Relaxed structures from a DFT study of As on Ga's site at the Ga core of the perfect 60° dislocation in GaP (F-43m)

They can include metastable forms and reference structures, such as a clean host or a free molecule. Learned potentials proposed many of the starting structures, and made any amorphous part.

The defect in the dipole's cell (AsGa287P288, charge +2), relaxed in r2SCAN:
576
Lattice="18.2202 -18.9769 -0.8794 21.7806 18.9769 0.4988 0 0 15.4207" pbc="T T T"
P 23.897 -0.411 -0.191
P 22.126 -3.559 0.001
Ga 17.617 -2.765 -0.023
Ga 24.35 -2.757 0.009
P 20.069 -6.717 0.14
Ga 22.29 -5.929 0.122
P 15.46 -3.605 0.06
P 19.853 -16.205 0.185
Ga 15.503 -15.42 0.236
Ga 22.139 -15.406 0.186
P 22.298 -13.034 0.215
Ga 24.571 -12.273 0.234
Ga 17.865 -12.248 0.24
P 17.906 -9.885 0.242
P 24.622 -9.876 0.212
Ga 20.124 -9.086 0.2
P 26.883 -6.645 0.187
Ga 15.633 -5.955 0.195
Ga 29.14 -5.765 0.247
P 29.182 -3.301 0.162
P 10.667 -0.666 0.235
P 15.649 -13.061 0.298
Ga 26.877 -9.071 0.253
Ga 13.52 -9.133 0.354
P 13.467 -6.802 0.352
Ga 11.188 -2.932 0.368
Ga 31.64 -2.683 0.431
P 11.321 -9.913 0.485
Ga 9.108 -6.132 0.586
P 32.337 -0.376 0.564
P 38.912 -0.421 0.613
Ga 34.627 0.408 0.613
P 6.884 -6.781 0.694
P 9.097 -3.843 0.71
Ga 4.983 -2.743 0.843
P 35.061 2.751 0.795
Ga 33.105 6.747 0.928
P 5.516 -0.423 1.03
Ga 7.856 0.31 1.045
Ga 1.182 0.427 0.999
Ga 30.896 3.774 0.989
P 30.875 6.076 1.044
P 8.485 2.636 1.107
Ga 28.665 9.882 1.128
Ga 10.908 3.328 1.236
P 10.878 5.779 1.214
Ga 26.481 6.83 1.221
P 13.133 9.083 1.232
P 26.454 9.149 1.225
P 24.331 5.947 1.33
Ga 13.124 6.66 1.286
P 19.873 9.08 1.335
Ga 15.39 9.87 1.301
Ga 22.088 9.887 1.315
P 15.456 12.259 1.295
P 22.147 12.25 1.336
Ga 17.726 13.028 1.343
Ga 24.361 13.073 1.3
P 15.623 2.731 1.418
P 28.743 2.962 1.384
Ga 24.469 3.595 1.416
P 17.693 5.915 1.367
Ga 19.91 6.713 1.37
P 17.93 15.397 1.393
P 24.537 15.43 1.375
Ga 20.212 16.213 1.409
P 13.863 -0.502 1.5
P 22.315 2.752 1.476
Ga 17.84 3.545 1.45
Ga 16.018 0.377 1.596
P 20.519 -0.422 1.677
Ga 22.688 0.405 1.67
P 27.25 -0.312 1.764
P 18.752 -3.57 1.927
Ga 20.946 -2.77 1.896
P 25.595 -3.48 1.981
Ga 14.347 -2.8 1.967
Ga 27.878 -2.655 2.036
Ga 18.786 -15.402 2.119
Ga 21.194 -12.239 2.143
P 21.246 -9.866 2.13
Ga 23.489 -9.08 2.129
P 16.743 -6.741 2.124
P 23.458 -6.693 2.065
Ga 18.936 -5.932 2.058
Ga 25.699 -5.878 2.092
P 16.543 -16.232 2.151
P 18.952 -13.038 2.162
Ga 14.593 -12.25 2.239
P 27.997 -9.914 2.199
Ga 16.807 -9.096 2.172
P 30.269 -6.619 2.207
P 14.611 -9.908 2.268
Ga 12.376 -6.035 2.293
Ga 32.563 -5.902 2.337
P 12.255 -3.716 2.277
Ga 10.227 -9.158 2.432
P 32.732 -3.52 2.372
Ga 35.077 -2.764 2.443
P 10.204 -6.853 2.489
P 35.616 -0.43 2.541
Ga 37.887 0.399 2.549
Ga 31.554 0.638 2.484
As 29.084 0.905 2.452
Ga 5.844 -5.965 2.645
P 5.935 -3.627 2.749
Ga 8.144 -2.965 2.674
Ga 34.099 3.625 2.748
P 34.168 5.957 2.833
P 2.208 -0.393 2.927
P 31.886 2.935 2.881
P 8.757 -0.7 2.998
Ga 4.496 0.42 2.957
P 5.008 2.756 2.993
Ga 7.359 3.481 3.029
P 7.463 5.877 3.05
Ga 29.787 6.848 2.988
P 29.772 9.155 3.035
Ga 9.748 6.631 3.121
Ga 12.009 9.923 3.14
P 12.172 2.621 3.202
Ga 27.597 3.878 3.213
P 14.303 5.89 3.236
P 27.567 6.164 3.153
P 16.521 9.078 3.24
P 23.183 9.095 3.237
Ga 25.373 9.92 3.174
P 25.413 12.261 3.213
Ga 12.633 0.263 3.321
P 25.568 2.793 3.344
Ga 14.411 3.502 3.305
P 21.036 5.922 3.303
Ga 16.542 6.696 3.281
Ga 23.227 6.74 3.26
Ga 18.76 9.867 3.262
P 18.827 12.238 3.272
Ga 21.066 13.044 3.272
P 21.266 15.408 3.332
Ga 23.51 16.245 3.316
P 19.001 2.749 3.403
Ga 21.189 3.561 3.389
P 17.193 -0.422 3.569
P 23.805 -0.418 3.635
Ga 19.373 0.396 3.573
Ga 25.939 0.441 3.6
Ga 17.619 -2.762 3.833
P 15.462 -3.601 3.915
P 22.116 -3.565 3.853
Ga 24.334 -2.753 3.864
P 19.85 -16.207 4.042
Ga 22.138 -15.407 4.043
P 20.066 -6.72 3.994
P 26.884 -6.641 4.044
Ga 22.286 -5.933 3.977
P 29.185 -3.291 4.03
Ga 15.501 -15.421 4.09
P 22.297 -13.034 4.071
Ga 24.571 -12.273 4.089
Ga 17.863 -12.249 4.095
P 17.904 -9.887 4.096
P 24.622 -9.875 4.067
Ga 20.121 -9.088 4.054
Ga 26.877 -9.068 4.107
Ga 15.638 -5.95 4.05
Ga 29.14 -5.758 4.107
P 10.667 -0.664 4.092
P 15.648 -13.063 4.153
Ga 13.529 -9.121 4.208
P 13.472 -6.793 4.207
Ga 11.189 -2.93 4.223
P 11.331 -9.891 4.338
Ga 31.651 -2.65 4.287
Ga 9.11 -6.13 4.442
P 32.308 -0.341 4.447
P 38.897 -0.42 4.481
Ga 34.597 0.405 4.472
P 6.886 -6.777 4.552
P 9.098 -3.841 4.566
Ga 4.985 -2.743 4.699
P 35.063 2.744 4.652
Ga 30.877 3.837 4.846
Ga 33.12 6.775 4.778
P 5.52 -0.424 4.887
Ga 7.859 0.31 4.901
Ga 1.174 0.425 4.86
P 30.894 6.129 4.884
P 8.486 2.636 4.963
Ga 28.666 9.886 4.988
P 28.68 3.195 5.112
Ga 10.909 3.327 5.091
P 10.879 5.779 5.07
Ga 13.126 6.66 5.141
Ga 26.474 6.85 5.113
P 13.134 9.084 5.088
P 26.45 9.166 5.101
Ga 29.032 0.931 5.238
P 17.695 5.914 5.223
P 24.328 5.953 5.189
Ga 19.912 6.712 5.225
P 19.875 9.079 5.192
Ga 15.39 9.873 5.159
Ga 22.09 9.886 5.172
P 22.149 12.249 5.192
P 15.455 12.264 5.156
Ga 17.725 13.031 5.201
Ga 24.362 13.072 5.157
P 24.539 15.428 5.231
P 15.623 2.731 5.274
P 22.307 2.754 5.335
Ga 17.84 3.545 5.307
Ga 24.458 3.6 5.254
P 17.922 15.401 5.256
Ga 20.206 16.213 5.268
P 13.864 -0.502 5.355
P 20.519 -0.42 5.543
P 27.134 -0.316 5.543
Ga 16.019 0.377 5.452
Ga 22.69 0.407 5.54
P 18.752 -3.57 5.783
P 25.574 -3.502 5.829
Ga 14.347 -2.8 5.823
Ga 20.946 -2.768 5.752
P 23.449 -6.703 5.92
Ga 18.937 -5.932 5.913
Ga 25.686 -5.887 5.946
Ga 27.826 -2.619 5.866
P 16.534 -16.234 6.008
Ga 18.78 -15.405 5.975
P 18.948 -13.04 6.017
Ga 21.19 -12.243 5.998
P 21.242 -9.87 5.985
Ga 16.807 -9.096 6.028
Ga 23.484 -9.086 5.984
P 16.743 -6.74 5.979
Ga 14.589 -12.249 6.092
P 14.612 -9.907 6.122
P 27.997 -9.914 6.053
P 30.268 -6.617 6.063
Ga 12.376 -6.034 6.149
P 12.255 -3.715 6.132
Ga 32.557 -5.887 6.195
P 32.713 -3.5 6.24
Ga 10.229 -9.158 6.288
P 10.204 -6.853 6.345
Ga 35.058 -2.758 6.305
Ga 31.223 0.675 6.309
P 35.567 -0.422 6.414
Ga 37.854 0.4 6.414
Ga 5.846 -5.964 6.503
Ga 8.146 -2.964 6.53
P 5.937 -3.627 6.605
Ga 34.069 3.626 6.588
P 31.871 2.924 6.702
P 34.166 5.959 6.681
P 2.21 -0.396 6.782
Ga 4.497 0.419 6.812
P 5.007 2.756 6.849
Ga 29.794 6.843 6.844
P 8.76 -0.7 6.854
Ga 7.359 3.481 6.884
P 7.463 5.877 6.904
P 29.773 9.151 6.894
P 27.582 6.133 7.031
Ga 9.748 6.631 6.976
Ga 12.008 9.925 6.994
Ga 25.37 9.932 7.043
P 12.173 2.621 7.058
Ga 27.613 3.831 7.055
P 14.304 5.889 7.092
Ga 16.544 6.696 7.137
Ga 23.225 6.74 7.119
P 16.522 9.077 7.096
P 23.183 9.095 7.097
Ga 18.761 9.866 7.118
P 18.829 12.237 7.127
P 25.412 12.269 7.076
Ga 21.068 13.042 7.128
Ga 12.635 0.263 7.178
P 25.557 2.822 7.197
Ga 14.412 3.502 7.162
Ga 21.187 3.562 7.246
P 21.034 5.923 7.162
P 21.267 15.406 7.187
Ga 23.512 16.241 7.173
P 18.999 2.748 7.261
P 17.189 -0.423 7.426
Ga 19.368 0.395 7.433
Ga 26 0.5 7.431
P 23.861 -0.4 7.496
P 22.12 -3.559 7.708
Ga 17.618 -2.763 7.689
Ga 24.339 -2.746 7.714
P 20.067 -6.718 7.849
Ga 22.287 -5.929 7.831
P 15.461 -3.602 7.771
P 19.848 -16.206 7.896
Ga 15.486 -15.423 7.942
Ga 22.136 -15.407 7.897
P 22.295 -13.036 7.926
Ga 17.86 -12.25 7.949
Ga 24.569 -12.275 7.944
P 24.62 -9.878 7.921
Ga 20.121 -9.087 7.909
P 26.878 -6.648 7.896
Ga 15.636 -5.952 7.905
P 29.157 -3.292 7.867
P 10.669 -0.664 7.95
P 15.643 -13.063 8.007
P 17.904 -9.887 7.952
Ga 26.875 -9.071 7.961
Ga 29.129 -5.754 7.955
Ga 13.525 -9.126 8.063
P 13.47 -6.797 8.062
Ga 11.19 -2.93 8.079
Ga 31.601 -2.619 8.146
P 11.328 -9.902 8.192
Ga 9.11 -6.13 8.298
P 38.895 -0.421 8.329
P 32.142 -0.278 8.276
Ga 34.49 0.426 8.32
P 6.886 -6.78 8.409
P 9.098 -3.842 8.422
P 35.04 2.752 8.498
Ga 4.986 -2.744 8.556
Ga 33.115 6.761 8.629
P 5.521 -0.425 8.742
Ga 1.171 0.425 8.711
Ga 30.902 3.795 8.667
P 30.892 6.095 8.737
Ga 7.86 0.309 8.756
P 8.486 2.635 8.818
Ga 28.668 9.883 8.845
P 28.739 3.027 8.907
Ga 10.909 3.327 8.946
P 10.879 5.779 8.924
P 13.133 9.085 8.942
P 24.331 5.956 9.049
Ga 13.125 6.661 8.996
Ga 26.481 6.844 8.968
P 19.876 9.078 9.049
P 26.453 9.161 8.961
Ga 15.389 9.875 9.012
Ga 22.091 9.885 9.031
P 22.15 12.247 9.05
P 15.454 12.267 9.007
Ga 24.363 13.07 9.02
P 15.624 2.73 9.131
Ga 24.456 3.604 9.115
P 17.695 5.913 9.08
Ga 19.913 6.711 9.084
Ga 17.724 13.033 9.054
P 17.921 15.401 9.106
P 24.54 15.426 9.09
Ga 20.205 16.212 9.12
P 13.865 -0.502 9.213
P 22.308 2.753 9.192
Ga 17.841 3.544 9.165
Ga 16.02 0.377 9.311
P 20.527 -0.42 9.396
P 27.153 -0.341 9.409
Ga 22.7 0.406 9.383
P 18.753 -3.569 9.638
Ga 20.947 -2.768 9.607
P 25.573 -3.511 9.683
Ga 14.347 -2.801 9.679
Ga 27.83 -2.656 9.73
Ga 29.05 0.875 9.694
Ga 18.774 -15.405 9.827
P 21.24 -9.872 9.84
Ga 23.483 -9.088 9.838
P 16.743 -6.739 9.835
P 23.447 -6.706 9.775
Ga 18.937 -5.931 9.768
Ga 25.685 -5.896 9.8
P 16.526 -16.233 9.858
P 18.946 -13.04 9.871
Ga 14.593 -12.245 9.949
Ga 21.188 -12.244 9.852
P 27.996 -9.914 9.907
Ga 16.808 -9.095 9.883
P 30.266 -6.614 9.911
P 14.612 -9.905 9.978
Ga 12.375 -6.038 10.004
Ga 32.555 -5.882 10.042
P 12.255 -3.719 9.988
Ga 10.228 -9.165 10.142
P 32.712 -3.492 10.074
P 10.203 -6.859 10.2
Ga 35.057 -2.752 10.151
P 35.548 -0.412 10.233
Ga 37.843 0.402 10.25
Ga 31.357 0.679 10.328
Ga 5.845 -5.969 10.36
Ga 8.145 -2.967 10.386
P 5.935 -3.631 10.462
Ga 34.091 3.636 10.451
P 34.17 5.965 10.539
P 2.211 -0.393 10.632
P 31.892 2.952 10.571
P 8.756 -0.702 10.71
Ga 4.497 0.42 10.665
P 5.008 2.756 10.703
Ga 7.359 3.481 10.738
Ga 29.804 6.827 10.692
P 29.774 9.137 10.747
P 7.463 5.877 10.759
Ga 9.748 6.631 10.831
Ga 12.008 9.927 10.848
P 12.171 2.62 10.914
Ga 27.651 3.775 10.852
P 14.302 5.889 10.947
P 27.604 6.082 10.865
P 16.52 9.077 10.948
Ga 25.378 9.912 10.909
P 25.415 12.255 10.937
Ga 12.632 0.262 11.033
P 25.574 2.803 11.043
Ga 14.41 3.502 11.017
P 21.039 5.921 11.02
Ga 16.541 6.696 10.991
Ga 23.23 6.739 10.979
P 23.185 9.093 10.956
Ga 18.758 9.867 10.972
P 18.828 12.237 10.98
Ga 21.066 13.043 10.982
P 21.267 15.407 11.039
Ga 23.51 16.246 11.025
P 19.005 2.748 11.119
Ga 21.194 3.559 11.106
P 17.199 -0.422 11.284
Ga 19.381 0.396 11.291
Ga 25.982 0.474 11.296
P 23.851 -0.417 11.352
Ga 17.62 -2.763 11.545
P 15.463 -3.602 11.627
P 22.119 -3.564 11.564
Ga 24.341 -2.761 11.571
P 19.847 -16.205 11.748
P 20.066 -6.72 11.705
Ga 22.286 -5.933 11.687
P 29.171 -3.298 11.728
Ga 15.494 -15.421 11.802
Ga 22.136 -15.407 11.75
P 22.295 -13.035 11.78
Ga 24.569 -12.275 11.799
Ga 17.861 -12.25 11.806
P 17.903 -9.887 11.807
P 24.621 -9.878 11.776
Ga 20.121 -9.088 11.765
Ga 26.876 -9.073 11.816
P 26.881 -6.65 11.751
Ga 15.636 -5.952 11.761
Ga 29.136 -5.761 11.811
P 10.667 -0.669 11.802
P 15.645 -13.061 11.864
Ga 13.525 -9.127 11.919
P 13.47 -6.798 11.918
Ga 11.188 -2.935 11.934
P 11.327 -9.904 12.049
Ga 31.632 -2.646 12.003
Ga 9.108 -6.137 12.153
P 38.895 -0.418 12.168
P 32.279 -0.328 12.196
Ga 34.577 0.416 12.192
P 6.885 -6.791 12.264
P 9.096 -3.847 12.277
Ga 4.985 -2.742 12.409
P 35.052 2.754 12.363
Ga 30.903 3.797 12.537
Ga 33.116 6.76 12.488
P 5.52 -0.424 12.595
Ga 7.858 0.31 12.611
Ga 1.172 0.427 12.559
P 30.892 6.094 12.599
P 8.486 2.636 12.673
Ga 28.669 9.87 12.699
P 28.748 2.992 12.756
Ga 10.908 3.328 12.801
P 10.878 5.779 12.78
Ga 26.513 6.775 12.827
P 13.132 9.085 12.796
P 26.468 9.11 12.818
P 17.692 5.913 12.933
P 24.34 5.945 12.905
Ga 13.124 6.661 12.85
Ga 19.909 6.712 12.936
P 19.872 9.079 12.902
Ga 15.388 9.874 12.863
Ga 22.086 9.887 12.884
P 22.148 12.249 12.903
P 15.454 12.266 12.854
Ga 17.723 13.033 12.905
Ga 24.359 13.077 12.868
P 24.538 15.432 12.941
P 15.622 2.73 12.984
P 22.327 2.749 13.049
Ga 17.838 3.544 13.018
Ga 24.479 3.596 12.967
P 17.923 15.403 12.951
Ga 20.206 16.215 12.971
P 13.862 -0.504 13.066
Ga 16.017 0.376 13.162
P 20.544 -0.418 13.259
P 27.17 -0.354 13.265
Ga 22.723 0.404 13.253
P 18.756 -3.568 13.495
P 25.576 -3.517 13.541
Ga 14.345 -2.803 13.534
Ga 20.951 -2.768 13.465
Ga 29.102 0.821 13.483
P 23.448 -6.706 13.63
Ga 18.938 -5.931 13.624
Ga 27.835 -2.669 13.588
P 16.539 -16.231 13.715
Ga 18.783 -15.403 13.684
P 18.95 -13.039 13.727
Ga 21.191 -12.243 13.708
P 21.242 -9.871 13.695
Ga 16.808 -9.095 13.739
Ga 23.484 -9.088 13.694
P 16.744 -6.739 13.69
Ga 25.687 -5.9 13.655
Ga 14.592 -12.247 13.806
P 14.612 -9.906 13.834
P 27.996 -9.914 13.764
P 30.269 -6.62 13.769
P 12.253 -3.721 13.843
Ga 12.373 -6.041 13.86
Ga 32.562 -5.901 13.897
P 32.73 -3.518 13.931
Ga 10.225 -9.17 13.999
Ga 35.076 -2.764 14.007
P 10.201 -6.863 14.056
P 35.613 -0.429 14.096
Ga 37.885 0.4 14.11
Ga 5.844 -5.966 14.21
Ga 8.144 -2.966 14.239
Ga 31.39 0.663 14.161
P 5.934 -3.628 14.314
Ga 34.087 3.635 14.313
P 31.885 2.94 14.438
P 34.167 5.963 14.399
P 2.208 -0.391 14.484
Ga 4.496 0.421 14.519
P 8.755 -0.701 14.564
P 5.007 2.757 14.557
Ga 7.358 3.482 14.593
P 7.463 5.877 14.614
Ga 29.803 6.82 14.554
P 29.771 9.13 14.606
Ga 9.748 6.631 14.686
Ga 12.009 9.923 14.704
Ga 25.372 9.923 14.736
P 12.171 2.621 14.768
Ga 27.689 3.672 14.755
P 14.302 5.89 14.801
P 27.628 6.008 14.752
Ga 16.541 6.697 14.845
Ga 23.225 6.736 14.827
P 16.519 9.078 14.802
P 23.183 9.093 14.804
Ga 18.758 9.868 14.826
P 18.826 12.239 14.833
P 25.412 12.262 14.778
Ga 21.065 13.045 14.836
Ga 12.633 0.263 14.887
P 25.579 2.794 14.914
Ga 14.41 3.503 14.871
P 21.034 5.921 14.869
P 21.266 15.409 14.892
Ga 23.51 16.247 14.88
P 19.002 2.748 14.969
Ga 21.192 3.56 14.954
P 17.189 -0.424 15.133
Ga 19.368 0.395 15.137
Ga 26.043 0.483 15.166
